First-principles data

1. GaGeBr₃ (Cmcm): r2SCAN+rVV10 formation energy per atom -0.53 eV atom⁻¹
2. C₂H₁₀N₂OS₃W (P2₁/c): r2SCAN+rVV10 formation energy per atom -0.47 eV atom⁻¹